Q: What does r²SCAN give for an Ag-on-Mg substitution in BaCaMg in I4mm, #107 (site fraction 1/9)?
A: The electronic DOS in a window of about ±0.4 eV centered on the Fermi energy is 1.015 states/eV per atom.

Q: What does HSE06 give for a Sr-on-Ba substitution (4-fold site) in Ba$_5$As$_2$ in C2/c, #15 (dopant: Sr, 5%)?
A: The electronic DOS in a window of about ±0.4 eV centered on the Fermi energy is 0.700 states/eV per atom.

Task: estimate the HISS result for a Ga-on-Si substitution in tau4-FeAl$_3$Si$_2$ in Pbcn, #60 (site fraction 1/8).
Answer: electronic DOS in a window of about ±0.4 eV centered on the Fermi energy 0.184 states/eV per atom

Task: estimate the rev-vdW-DF2 result for HfZr3NbS10 in P3m1.
Answer: electronic DOS in a window of about ±0.4 eV centered on the Fermi energy 0.221 states/eV per atom

Task: estimate the r²SCAN result for a neutral Rh-on-In antisite in LaRhIn in P31m (27-atom cell).
Answer: electronic DOS in a window of about ±0.4 eV centered on the Fermi energy 0.692 states/eV per atom

Q: What does rev-vdW-DF2 give for a N-on-Se substitution in Ta$_2$Se in P4/nmm, #129 (site fraction 1/8)?
A: The electronic DOS in a window of about ±0.4 eV centered on the Fermi energy is 0.498 states/eV per atom.

Q: What does PBEsol give for an Y-on-Yb substitution in YbPdCu$_4$ in F$\bar{4}$3m, #216 (site fraction 1/4) (remark: doubtful: the average over energy may be far from the value at the Fermi level itself, and can even change the other way)?
A: The electronic DOS in a window of about ±0.4 eV centered on the Fermi energy is 1.819 states/eV per atom.

Q: What does r²SCAN give for PtPd$_4$MgGe in P4/mmm, #123?
A: The electronic DOS in a window of about ±0.4 eV centered on the Fermi energy is 0.650 states/eV per atom.